Task: estimate the r2SCAN+rVV10 result for BaAl2PtSi (I4mm).
Answer: density of states within about 0.2 eV of the Fermi energy 0.412 states/eV per atom

Task: estimate the LDA result for Ti5VAu2 (P-4m2).
Answer: density of states within about 0.2 eV of the Fermi energy 0.809 states/eV per atom